First-principles data

1. Zn<sub>4</sub>Pd<sub>3</sub>Ag in R-3m, no. 166: PBEsol calculated bandgap 0.00 eV
2. WNb<sub>2</sub>CN<sub>2</sub>(010) surface in Amm2, no. 38, 4.4 Å thick film: PBE calculated bandgap 0.00 eV
3. GeSiN<sub>2</sub>O in P2<sub>1</sub>, no. 4: PBE0@PBE calculated bandgap 5.89 eV
4. InN(11-20) surface, 7.1 Å thick film: PBEsol calculated bandgap 0.54 eV; vs lab value: bulk InN (P63mc): band gap = 0.7 eV (approximate)
5. Te2Se in C2, (100) surface, 7.2 Å film: HSE03 (remark: doubtful: the k-points may have missed a band edge, or a crossing of bands) calculated bandgap 1.20 eV
6. ordered AlTe<sub>0.5</sub>Se<sub>0.25</sub>S<sub>0.25</sub>, 2D sheet: PBE0@PBE calculated bandgap 3.07 eV
7. PdCoSi<sub>2</sub>(001) surface in P2<sub>1</sub>, no. 4, 4.6 Å thick film: LDA calculated bandgap 0.00 eV
8. AlN in P-6m2, no. 187, 2D sheet, thickness of 2 layers: rVV10 calculated bandgap 2.40 eV; vs lab value: bulk AlN (hexagonal, P63mc): band gap = 6.28 eV (0 K)
9. SnS in Pnma, no. 62: PBEsol calculated bandgap 0.60 eV; vs lab value: band gap = 1.08 eV (orthorhombic, single crystal, 300 K, indirect, optical absorption)
10. SnPbSSe(11-20) surface in R3m, no. 160, 6.3 Å thick film: HSE06 calculated bandgap 0.62 eV
11. In2TeSe in P63mc, sheet, 1 layer: HSE06@PBE calculated bandgap 1.79 eV
12. rutile NiF<sub>2</sub>(001) surface in P4<sub>2</sub>/mnm, no. 136, 6.1 Å thick film: PBEsol (remark: doubtful) calculated bandgap 0.00 eV; vs lab value: bulk NiF2 (P42/mnm): band gap = 9.0 eV